rhombohedral As2 Br1 I1 Sr4 (#166) | LDA | E_form: -1.68 eV atom⁻¹
trigonal arsenic triselenide (#164) | rVV10 | E_form: -0.10 eV atom⁻¹; vs measured: As2Se3 (phase not stated): formation enthalpy -0.21249 eV/atom (single crystal, 298.15 K)
monoclinic lithium hexafluorotantalate (#12) | r²SCAN | E_form: -3.49 eV atom⁻¹
TiVC (Cmmm) | r2SCAN+SOC (remark: doubtful: it includes the strain energy of another functional's geometry) | E_form: -0.69 eV atom⁻¹
monoclinic As3 In4 P1 (#8) | HSE | E_form: -0.35 eV atom⁻¹
wurtzite mercury telluride | SCAN+rVV10 | E_form: -0.13 eV atom⁻¹; vs measured: HgTe (F-43m): formation enthalpy -33.9 kJ/mol (298 K)
monoclinic Mg1 O1 S5 V2 (#8) | GGA-PBEsol | E_form: -0.97 eV atom⁻¹
tetragonal O1 Sc2 (#141) | HSE (remark: doubtful: it includes the strain energy of another functional's geometry) | E_form: -2.06 eV atom⁻¹
YSi2 (I4/mmm) | RPA@r2SCAN (remark: doubtful: it includes the strain energy of another functional's geometry) | E_form: -0.21 eV atom⁻¹
Sr2Ni2In3Sn3 (C2) | r2SCAN+rVV10 | E_form: -0.45 eV atom⁻¹
orthorhombic Hf2 N3 V1 (#71) | BEEF-vdW | E_form: -1.42 eV atom⁻¹
monoclinic Sr1 Te4 Y2 (#10) | r²SCAN | E_form: -1.80 eV atom⁻¹